Simulation summary

- amorphous indium-zinc oxide (1:1 In:Zn), O atom (neighbours Zn at 1.88 Å (which has 4 O), Zn at 2.02 Å (4 O), In at 2.06 Å (5 O), Zn at 2.25 Å (5 O)), quenched sample no. 4, free of defects, convolved with a 1 eV broadening function, energies calibrated on the observed peak of ZnO: r²SCAN with half a core hole (remark: such values missed their lab check; a learned potential made the glass) O K-edge absorption threshold (taken at a cross-section of 0.25 Mb) 531.40 eV, E_centroid (O K-edge XAS, 528–548 eV) 538.67 eV, position of the 1st of 3 absorption peaks at the O K edge 535.1 eV, energy position of oxygen K-edge XANES peak 2 of 3 537.4 eV, O K-edge absorption peak energy (3rd of 3 peaks) 545.8 eV
- beryllium-doped ZnO, hexagonal BN-like polymorph with planarity enforced, 41.7% cation-site doping, relaxed lattice parameters and positions (zero stress), one Zn₂₈Be₂₀O₄₈ SQS, no configurational averaging: r²SCAN+rVV10 (remark: not checked against measurements) a lattice parameter 3.073 angstrom, lattice constant c 4.810 angstrom
- polar Pca2₁ Hf₀.₅Zr₀.₅O₂ containing Y on 6.25% of cation sites together with compensating O-site vacancies on 1.56% of O sites, (001) film with εxx = εyy = 0% in the film plane, one Hf₁₅Zr₁₅Y₂O₆₃ SQS supercell, homogeneous reversal via space group Pbcm, O atoms traversing the cation planes: DFT (PBEsol) (remark: not checked against measurements) ferroelectric switching barrier 151.8 meV per formula unit, energy of the switched state referenced to the as-built state, dopants staying on the same sites 3.2 meV per formula unit, spontaneous polarization Ps (half the switched charge along c) 66.5 μC/cm2
- gallium(III) nitride, boron replacing gallium (B_Ga), total spin moment of 1 μB in the +1 charge state and 0 μB in the 0 charge state: HSE06 hybrid DFT generalised configuration coordinate offset ΔQ between the +1 and 0 charge states 3.96 amu^½ Å, largest shift in atomic position between the relaxed +1 and 0 charge states 0.56 angstrom
- silicon (100) surface in the 2×1 reconstruction with one hydrogen atom at each end of every dimer, etch step (*Si)2(*SiH)Si(NH2) + H2O(g) → (*Si)2Si(NH2)(OH) + *SiH2 (H2O breaking the Si-Si dimer bond), A_cell = 1.18 nm²: r²SCAN+rVV10 length of the newly formed Si–O bond in the product 1.66 angstrom, length of the newly formed Si–H bond in the product 1.48 angstrom
- gaseous SiH3O, name: siloxy radical: binary-encounter-Bethe (BEB) theory on Hartree-Fock orbitals with an ωB97M-V threshold (remark: not checked against measurements) peak position of the electron-impact ionization cross section 77 eV
- bare C54-TiSi2(001), reaction Ru(dmpd)2 → C14H21Ru* + H* (by C-H scission; Ru(dmpd)2 = bis(2,4-dimethylpentadienyl)ruthenium), 1.57 nm² cell: rev-vdW-DF2//r²SCAN+rVV10 (remark: r2SCAN+rVV10 missed its lab check on barriers; a higher saddle may lie on the way; other bonds change too; the slab has a lower form) ΔE‡ relative to the separated reactants -2.35 eV
- gaseous SiMe3F⁺, doublet, cation of: fluorotrimethylsilane: ωB97X-D3(BJ) shortest distance from the central silicon atom to a ligand carbon atom 1.827 angstrom, max. central atom-ligand distance d(Si-C) 2.201 angstrom, distance between Si and F 1.574 angstrom, min ∠C-Si-C 101 degrees, largest carbon–silicon–carbon bond angle 124 degrees, smallest angle subtended at silicon by its carbon and fluorine neighbours 97 degrees